At the rev-vdW-DF2 level, adsorbed CH4 on the Mo–Si-terminated t-MoSi2(110) surface (t = tetragonal) (remark: this method missed its lab check) shows a surface binding energy of the adsorbate, E_b (negative if bound) of -0.24 eV.